Mg$_5$CoNi$_2$O$_8$ [P4/mmm, #123] / AM05 (remark: not the ground state) / total magnetic moment per atom: 0.2 μB/atom
PbFCl-type ErOCl / GGA-PBEsol / total magnetic moment per atom: 1.0 μB/atom
V$_4$Mo$_3$Ni [P4/mmm, #123] / r2SCAN meta-GGA / total magnetic moment per atom: 0.2 μB/atom
LaCoNb2O7Br [P4/mmm], +1.5% biaxial strain in the (001) plane / AM05 / total magnetic moment per atom: 0.3 μB/atom
Zn$_2$GeVAs$_4$ [I$\bar{4}$2m, #121], same cell size and shape as Zn$_2$GeSiAs$_4$ / GGA-PBEsol / total magnetic moment per atom: 0.1 μB/atom
Y$_3$Co$_7$Pt$_2$ [R$\bar{3}$m, #166] / r2SCAN+rVV10 / total magnetic moment per atom: 0.8 μB/atom
Mn$_4$VFeSn$_2$N$_2$ [I4/mmm, #139], same cell size and shape as Mn$_4$VFeGe$_2$N$_2$ / r2SCAN meta-GGA / total magnetic moment per atom: 0.9 μB/atom
Fe$_3$Co$_5$Pd$_2$ [P3m1, #156] / GGA-PBEsol / total magnetic moment per atom: 1.7 μB/atom
rutile VO2 [P42/mnm], spins up-down-up-down / WC / total magnetic moment per atom: 0.0 μB/atom
FePt3Ni4 [Immm] / r2SCAN meta-GGA / total magnetic moment per atom: 1.0 μB/atom
CoPt2Ni8 [C2/m] / r2SCAN meta-GGA / total magnetic moment per atom: 0.8 μB/atom
ZrCoCu$_4$ [F$\bar{4}$3m, #216] / GGA-PBEsol / total magnetic moment per atom: 0.1 μB/atom
CoAu5 [C2/m] / r2SCAN meta-GGA / total magnetic moment per atom: 0.3 μB/atom
Mn$_5$Pb$_2$Al [I4/mmm, #139] / HSE06 hybrid DFT (remark: doubtful: it relaxed to a cell whose proportions differ from the given one's by over 8%) / total magnetic moment per atom: 2.7 μB/atom
Cu$_3$Nb$_2$S$_8$ [P$\bar{3}$m1, #164] / PBEsol+SOC / total magnetic moment per atom: 0.1 μB/atom
MgVO$_3$ [Cmcm, #63], -2% (010) biaxial strain / DSH / total magnetic moment per atom: 0.2 μB/atom
Cu2FeAlO4 [P-31m] / HSE06 hybrid DFT (remark: doubtful: the run may have ended in a false, metastable or unconverged electronic or spin state) / total magnetic moment per atom: 0.5 μB/atom
Co$_2$PtNi [Amm2, #38], -1.5% (100) biaxial strain / r2SCAN meta-GGA / total magnetic moment per atom: 1.3 μB/atom
MgVN$_2$ [R$\bar{3}$m, #166], FM / HISS / total magnetic moment per atom: 0.2 μB/atom
Ba$_3$Mn$_2$FeO$_9$ [P3m1, #156], +1.5% (0001) biaxial strain / r2SCAN meta-GGA / total magnetic moment per atom: 0.3 μB/atom
VMnCo$_4$Ga$_2$ [R$\bar{3}$m, #166], +1.5% (0001) biaxial strain / r2SCAN meta-GGA / total magnetic moment per atom: 0.8 μB/atom
Y3MoS6 [R-3] / GGA-PBEsol (remark: not the ground state) / total magnetic moment per atom: 0.2 μB/atom
Pu$_2$Rh$_2$In [P4/mbm, #127], under uniaxial strain of +2.4% in the [100] direction / TM / total magnetic moment per atom: 1.9 μB/atom
HfFeH [Pmma] / rVV10 / total magnetic moment per atom: 0.3 μB/atom
Mo$_2$Ir$_3$Co$_3$ [Pm, #6], [100] axis strained by +1.5%, remaining dimensions unchanged / r2SCAN meta-GGA / total magnetic moment per atom: 0.4 μB/atom
HfNbCrN$_3$ [C2/c, #15] / MS-PBEl / total magnetic moment per atom: 0.5 μB/atom
CsOsBr$_6$ [R$\bar{3}$m, #166], under 1 GPa / rVV10+SOC / total magnetic moment per atom: 0.3 μB/atom
TiMnIrRu [F$\bar{4}$3m, #216] / GGA-PBEsol / total magnetic moment per atom: 1.0 μB/atom
In$_2$MnZnF$_6$ [Fm$\bar{3}$m, #225], under uniaxial strain of -3% in the [110] direction / HSE06 hybrid DFT / total magnetic moment per atom: 0.5 μB/atom
CeTeF [P6$_3$/mmc, #194] / TM / total magnetic moment per atom: 0.3 μB/atom
FeCoPd4Ni5 [Cm], +3% biaxial strain in the (001) plane / HSE06 hybrid DFT / total magnetic moment per atom: 1.0 μB/atom
Ti$_4$Pd$_3$Au [Pm, #6] / r2SCAN+D3(BJ)-ATM / total magnetic moment per atom: 0.3 μB/atom